DFT results

| Formula | Space group | System | Method | Remark | Result |
|---|---|---|---|---|---|
| sinoite (N₂OSi₂) | - | niobium-on-silicon substitution | hybrid DFT (HSE06) | - | r_min(Nb–O), charge state q = -2 1.79 Å; off-centre displacement of the Nb atom at charge -2 0.73 Å; r_min(Nb–O), charge state q = -3 1.76 Å; off-centre displacement of the Nb atom at charge -3 0.76 Å |
| HfO₂ | Pca2₁, #29 | niobium-on-hafnium substitution | DFT (r2SCAN) | this charge state isn't settled | r_min(Nb–O), charge state q = -3 2.15 Å; off-centre displacement of the Nb atom at charge -3 0.52 Å |
| cubic O₃Y₂ | - | niobium-on-yttrium substitution, on the 8a site with 6 O neighbours at a mean 2.28 Å | hybrid DFT (HSE06) | - | r_min(Nb–O), charge state q = +2 2.01 Å; off-centre displacement of the Nb atom at charge +2 0.01 Å; r_min(Nb–O), charge state q = +1 2.10 Å; off-centre displacement of the Nb atom at charge +1 0.00 Å; r_min(Nb–O), charge state q = 0 2.18 Å; off-centre displacement of the Nb atom at charge 0 0.00 Å |
| O₆Pb₂TiZr | R3m, #160 | niobium-on-zirconium substitution | hybrid DFT (HSE06) | - | r_min(Nb–O), charge state q = +1 1.86 Å; off-centre displacement of the Nb atom at charge +1 0.01 Å; r_min(Nb–O), charge state q = 0 1.85 Å; off-centre displacement of the Nb atom at charge 0 0.04 Å; r_min(Nb–O), charge state q = -1 1.88 Å; off-centre displacement of the Nb atom at charge -1 0.06 Å |
| B-Ta2O5 | C2/c | Nb on Ta's site | hybrid DFT (HSE06) | this charge state isn't settled | r_min(Nb–O), charge state q = -2 1.95 Å; off-centre displacement of the Nb atom at charge -2 0.09 Å |